Calculated properties

1. (112̄0)-oriented hexagonal Gd₂O₃ surface (P3̄m1), slab thickness = 7.4 Å: r²SCAN maximum atom-resolved spin moment 6.752 μ_B
2. (101)-oriented tetragonal GaNb₄Sb₂ surface (I4/mcm), slab thickness = 8.9 Å: r²SCAN work function 4.10 eV
3. tetragonal GaAlNi₁₂Ti₂ (I4/mmm): WC computed VBM–CBM gap 0.00 eV
4. hexagonal TlYSeTe (P6̄m2): PET-OMAD-S (machine-learned potential) enthalpy of formation -1.19 eV/atom
5. trigonal TaZrSe₄ (P3̄m1): optB88-vdW D(E) averaged from about 0.4 eV below to about 0.4 eV above E_F 0.387 states/eV per atom
6. Sr3CaFe4O12 (Amm2), neutral Sr vacancy (site 1 of 3), 40-atom cell: r2SCAN+rVV10 D(E) averaged from about 0.4 eV below to about 0.4 eV above E_F 0.205 states/eV per atom, spin polarisation in the vicinity of the Fermi level -6.36 %, maximum atom-resolved spin moment 3.186 μ_B
7. (110)-oriented tetragonal HfFe₂F₈ surface (I4̄2m), slab thickness = 10.4 Å: r2SCAN+rVV10 CBM depth below vacuum 4.71 eV
8. (010)-oriented monoclinic Ag₂SiSe₃ surface (P2₁/c), slab thickness = 6.9 Å: PET-OMat-S (machine-learned potential) E_surf 0.15 J/m2